hydrogen-doped cubic SrTiO3 (space group Pm-3m), 4.17% O-site substitution, 2.1×10²¹ cm⁻³, periodic charge-neutral doping, pristine r2SCAN lattice constants, SOC not included; TASK on r2SCAN geometries (remark: not checked against measurements); height of the Fermi level above the conduction band bottom in the undoped crystal with the same free-electron density and a uniform neutralising background 0.210 eV
crystalline Si3Ge (P-4m2) with 1.9×10²⁰ cm⁻³ of As impurities at 0.521% Si-site occupancy, long-range-ordered alloy, q = 0 dopant with periodic images, nearest neighbors 2 Si and 2 Ge, r2SCAN lattice of the undoped host, site point group mm2, no SOC; DFT-r2SCAN (remark: not checked against measurements; another form is close in energy, and other methods may prefer it; the sampled k-points may miss some valleys); Fermi level position with respect to the conduction band edge (EF − Ec) 0.220 eV
GaSb (F-43m) at a substitutional S doping level of 5.5×10²⁰ cm⁻³ (Sb-site dopant fraction x = 3.12%), without spin-orbit coupling, r2SCAN+rVV10 cell size and shape kept as before doping, periodically spaced neutral dopants; DFT-r2SCAN (remark: not checked against measurements; the sampled k-points may miss some valleys); height of the Fermi level above the conduction band bottom in the undoped crystal with the same free-electron density and a uniform neutralising background 0.539 eV
AlP (F-43m) at a substitutional Se doping level of 3.8×10²⁰ cm⁻³ (P-site dopant fraction x = 1.56%), periodic charge-neutral doping, pristine r2SCAN lattice constants, SOC not included; TASK on r2SCAN geometries (remark: not checked against measurements); height of the Fermi level above the conduction band bottom in the undoped crystal with the same free-electron density and a uniform neutralising background 0.247 eV
wurtzite CdS (P63mc) with Ga on 6.25% of the Cd sites (1.2×10²¹ cm⁻³), periodic array of neutral dopants, at the undoped r2SCAN+rVV10 lattice, no spin-orbit coupling; TASK on r2SCAN geometries (remark: not checked against measurements); height of the Fermi level above the conduction band bottom in the undoped crystal with the same free-electron density and a uniform neutralising background 1.228 eV
anatase TiO2 (I41/amd) with Cl/(Cl+O) = 1.56% (9.1×10²⁰ cm⁻³), neutral dopant superlattice, lattice fixed at the undoped r2SCAN value, Cs site, without SOC; LAK on r2SCAN geometries (remark: not checked against measurements; another form is close in energy, and other methods may prefer it); Fermi energy referenced to the CBM (RBA, dopant-free host, same electron density) 0.308 eV; DOS(EF) of the pristine host under equivalent rigid-band electron doping 5.4e+21 per eV per cm³
InAlP2 (P-4m2) with 6.25% of the P sites occupied by S (1.4×10²¹ cm⁻³), atomically ordered alloy, neutral dopants on a regular lattice, r2SCAN cell of the dopant-free crystal, SOC off; LAK on r2SCAN geometries (remark: not checked against measurements; the Fermi level is uncertain; the sampled k-points may miss some valleys); Fermi level position with respect to the conduction band edge (EF − Ec) 0.348 eV
AlAs (F-43m) at a substitutional S doping level of 6.8×10²⁰ cm⁻³ (As-site dopant fraction x = 3.12%), periodic charge-neutral doping, pristine r2SCAN lattice constants, SOC not included; DFT-r2SCAN (remark: not checked against measurements); height of the Fermi level above the conduction band bottom in the undoped crystal with the same free-electron density and a uniform neutralising background 0.330 eV
In_Cd-doped wurtzite CdSe (P63mc, 6.25% of Cd sites, 1.1×10²¹ cm⁻³), without spin-orbit coupling, r2SCAN+rVV10 cell size and shape kept as before doping, periodically spaced neutral dopants; LAK on r2SCAN geometries (remark: not checked against measurements); Fermi energy referenced to the CBM (RBA, dopant-free host, same electron density) 1.420 eV; DOS(EF) of the pristine host under equivalent rigid-band electron doping 2.1e+21 per eV per cm³
yttrium-doped cubic SrTiO3 (space group Pm-3m), 12.5% Sr-site substitution, 2.1×10²¹ cm⁻³, periodic charge-neutral doping, pristine r2SCAN lattice constants, SOC not included; LAK on r2SCAN geometries (remark: not checked against measurements; forms that distort the whole host were lower); Fermi energy referenced to the CBM (RBA, dopant-free host, same electron density) 0.214 eV; DOS(EF) of the pristine host under equivalent rigid-band electron doping 1.7e+22 per eV per cm³
α-Ga2O3 (R-3c) with 1.04 % of the O atoms substituted by H, i.e. 6.5×10²⁰ H per cm³, periodic charge-neutral doping, pristine r2SCAN lattice constants, SOC not included; LAK on r2SCAN geometries (remark: not checked against measurements); height of the Fermi level above the conduction band bottom in the undoped crystal with the same free-electron density and a uniform neutralising background 0.865 eV
Cl:CdSe in the wurtzite (P6₃mc) structure at [Cl] = 4.9×10²⁰ cm⁻³, i.e. 2.78% of the Se sites, without spin-orbit coupling, r2SCAN+rVV10 cell size and shape kept as before doping, periodically spaced neutral dopants; DFT-r2SCAN (remark: not checked against measurements); Fermi level position with respect to the conduction band edge (EF − Ec) 1.071 eV
ZnSe (F-43m) at a substitutional I doping level of 3.4×10²⁰ cm⁻³ (Se-site dopant fraction x = 1.56%), periodic charge-neutral doping, pristine r2SCAN lattice constants, SOC not included; LAK on r2SCAN geometries (remark: not checked against measurements); Fermi level position with respect to the conduction band edge (EF − Ec) 0.796 eV
ZnO (P63mc) with Lu on 1.39% of the Zn sites (5.9×10²⁰ cm⁻³), periodic array of neutral dopants, at the undoped r2SCAN lattice, no spin-orbit coupling; TASK on r2SCAN geometries (remark: not checked against measurements); height of the Fermi level above the conduction band bottom in the undoped crystal with the same free-electron density and a uniform neutralising background 0.793 eV
In2O3 (Ia-3) with Ta on 1.56% of the In sites (4.8×10²⁰ cm⁻³), periodic array of neutral dopants, site beside 6 O, at the undoped r2SCAN lattice, site symmetry 2, no spin-orbit coupling; DFT-r2SCAN (remark: not checked against measurements; another form is close in energy, and other methods may prefer it); Fermi energy referenced to the CBM (RBA, dopant-free host, same electron density) 1.207 eV; DOS(EF) of the pristine host under equivalent rigid-band electron doping 1.6e+21 per eV per cm³
rutile GeO2:Sb (P42/mnm) with Sb_Ge on 2.08% of Ge sites, 7.5×10²⁰ cm⁻³, periodic charge-neutral doping, pristine r2SCAN lattice constants, SOC not included; DFT-r2SCAN (remark: not checked against measurements); Fermi energy referenced to the CBM (RBA, dopant-free host, same electron density) 0.896 eV; DOS(EF) of the pristine host under equivalent rigid-band electron doping 1.5e+21 per eV per cm³
cubic SrTiO3 (Pm-3m) with Cl on 2.08% of the O sites (1.0×10²¹ cm⁻³), periodic array of neutral dopants, at the undoped r2SCAN lattice, no spin-orbit coupling; DFT-r2SCAN (remark: not checked against measurements; forms that distort the whole host were lower); Fermi level position with respect to the conduction band edge (EF − Ec) 0.155 eV
Si-substituted R3m InGaZnO4 (Zn-site fraction 4%, dopant density 4.9×10²⁰ cm⁻³), periodically doped crystal, Ga and Zn segregated by layer, neutral dopants in a Cs configuration, cell held at the pristine r2SCAN size and shape, no spin-orbit interaction; TASK on r2SCAN geometries (remark: not checked against measurements); Fermi energy referenced to the CBM (RBA, dopant-free host, same electron density) 1.051 eV; DOS(EF) of the pristine host under equivalent rigid-band electron doping 1.7e+21 per eV per cm³
InSb (F-43m) at a substitutional Ge doping level of 9.0×10²⁰ cm⁻³ (In-site dopant fraction x = 6.25%), without spin-orbit coupling, r2SCAN+rVV10 cell size and shape kept as before doping, periodically spaced neutral dopants; TASK on r2SCAN geometries (remark: not checked against measurements; the sampled k-points may miss some valleys); height of the Fermi level above the conduction band bottom in the undoped crystal with the same free-electron density and a uniform neutralising background 1.116 eV
Zn2SnO4 (P4122) doped to 3.1×10²¹ cm⁻³ with Ta on the Sn sublattice (25% of sites), periodic charge-neutral doping, pristine r2SCAN lattice constants, SOC not included; DFT-r2SCAN (remark: not checked against measurements); height of the Fermi level above the conduction band bottom in the undoped crystal with the same free-electron density and a uniform neutralising background 1.935 eV
α-Ga2O3 (R-3c) with 1.56 % of the Ga atoms substituted by Ti, i.e. 6.5×10²⁰ Ti per cm³, neutral dopant array, unrelaxed cell (undoped r2SCAN lattice), site symmetry 1, SOC off; DFT-r2SCAN (remark: not checked against measurements; another form is close in energy, and other methods may prefer it; dopant states pin the Fermi level, so the carrier count is an estimate); Fermi level position with respect to the conduction band edge (EF − Ec) 0.248 eV
I_Se-doped wurtzite CdSe (P63mc, 6.25% of Se sites, 1.1×10²¹ cm⁻³), without spin-orbit coupling, r2SCAN+rVV10 cell size and shape kept as before doping, periodically spaced neutral dopants; DFT-r2SCAN (remark: not checked against measurements); height of the Fermi level above the conduction band bottom in the undoped crystal with the same free-electron density and a uniform neutralising background 1.508 eV
BAs (F-43m) with 3.12% of the As atoms replaced by S (1.1×10²¹ cm⁻³), periodic charge-neutral doping, pristine r2SCAN lattice constants, SOC not included; DFT-r2SCAN (remark: not checked against measurements); Fermi energy referenced to the CBM (RBA, dopant-free host, same electron density) 0.301 eV; DOS(EF) of the pristine host under equivalent rigid-band electron doping 6.7e+21 per eV per cm³
bulk InN (P63mc) in which tellurium occupies 6.25% of the nitrogen positions (impurity density 2.0×10²¹ cm⁻³), periodic charge-neutral doping, pristine r2SCAN lattice constants, SOC not included; TASK on r2SCAN geometries (remark: not checked against measurements); height of the Fermi level above the conduction band bottom in the undoped crystal with the same free-electron density and a uniform neutralising background 2.095 eV